DFT results

Formula & Theory & Remark & Reaction barrier referenced to the separately adsorbed reactants [eV] \\
\hline
CH$_{3}$C(CH)C(CH$_{2}$)CH$_{3}$* + O* -> CH$_{3}$C(C)C(CH$_{2}$)CH$_{3}$* + OH* on Ru (0001) & rev-vdW-DF2 & this method missed its lab check & 1.45 \\
RhF$_{6}$* + Al* -> RhF$_{5}$* + AlF* on Rh (111) & r²SCAN+rVV10//rev-vdW-DF2 & the same calculation in rev-vdW-DF2 missed its lab check; the energy of spin polarization is rev-vdW-DF2's; the barrier may be too low, as DFT didn't follow the whole path; a lower minimum lies just before the saddle; the slab's lower magnetic state isn't used & 0.08 \\
Langmuir–Hinshelwood step cyclo[C(C)CHCHCHCH](a) + O(a) → cyclo[C(C)CCHCHCH](a) + OH(a) over Ir(111) & r²SCAN+rVV10//rev-vdW-DF2 & the same calculation in rev-vdW-DF2 missed its lab check & 1.87 \\
the reaction MoH2Cp2* + H* → MoHCp2* + H2* on Mo(111) & RPBE//rev-vdW-DF2 & the barrier may be far too high, as the path may not begin at the reactant's lowest pose & 1.30 \\